First-principles data

According to rev-vdW-DF2, HfZr2PtSe8 (space group P1) (remark: doubtful: the gap is so narrow that the bands may be inverted) has a hole eff. mass (directional harmonic avg.) of 0.299 mₑ.
At the DFT-PBEsol level, α-niobium dioxide (space group I41/a) shows a C33 of 394.9 GPa, a C44 of 84.79 GPa, a Voigt-Reuss-Hill Poisson ratio ν_VRH of 0.337, a polycrystalline longitudinal elastic wave velocity vl of 7.591 km/s, a polycrystalline shear wave velocity of 3.768 km/s and a Debye temperature derived from elastic moduli of 556.2 K. Experiment gives it a C33 of 388 GPa (low-temperature phase (distorted rutile), single crystal, low temperature), a C44 of 94 GPa (low-temperature phase (distorted rutile), at low temperature), a Poisson's ratio of 0.318 (tetragonal, 298 K, Hill average from single-crystal constants, ultrasonic pulse), a longitudinal speed of sound of 7.832 km/s (tetragonal, 296 K, Hill average from single-crystal constants, ultrasonic pulse), a transverse speed of sound of 4.041 km/s (tetragonal, 296 K, Hill average from single-crystal constants, ultrasonic pulse) and a Debye temperature of 596 K (low-temperature phase (distorted rutile), from elastic constants).
At the PBE0@PBE level, WTeO6 (space group Cmmm) (+1.6% biaxial strain in the (100) plane, other dimensions held) shows a calculated smallest direct gap of 3.199 eV.
At the rVV10 level, LiZrRhPb (space group F-43m) shows a lowest ω_opt(Γ) (< 0 if imaginary) of 139.3 cm-1.
At the rev-vdW-DF2 level, SrAl2SnO6 (space group P-3m1) shows a shear modulus (VRH average) of 53.44 GPa, a Hill-averaged Young's modulus of 142.7 GPa, a C11 of 171.5 GPa, a C12 of 99.35 GPa and a C13 of 138.9 GPa.
At the B3PW91 level, ScBiO3 (space group Cc) shows a calculated band gap of 4.19 eV.
According to r2SCAN+D3(BJ), ZrVI6 (space group P-31m) has an atomic volume of 37.9 Å³ per atom.
At the DFT (r2SCAN) level, Ag2NiCu2Al5 (space group Cm) shows a ρ of 5.959 g/cm3, a ⟨dNN⟩ of 2.460 Å, a cell length a of 12.30 Å, a cell length b of 4.108 Å, a unit cell dimension c of 7.175 Å and an angle β between the conventional lattice vectors a and c of 124.5 deg.
At the DFT (LDA) level, Pt4Ni3PdAu4Ga4 (space group I4mm) shows a calculated band gap of 0.00 eV.
At the DFT-PBEsol level, Pb3SSeTe (space group P3m1) shows an E_form of -0.47 eV/atom.
At the hybrid DFT (HSE06) level, MgTaAu6 (space group P4/mmm) (-2.4% biaxial strain in the (100) plane) shows an electronic DOS in a window of about ±0.2 eV centered on the Fermi energy of 0.460 states/eV per atom, a strain energy per atom of 1.785 meV/atom and an average in-plane stress (tensile positive) of -1.133 GPa.
According to r2SCAN+D3(BJ), titanium diselenide (space group P63mc) (at 4 GPa) has an electronic DOS in a window of about ±0.2 eV centered on the Fermi energy of 0.289 states/eV per atom and a relative enthalpy ΔH vs. the R-3m polymorph of -63.64 meV/atom.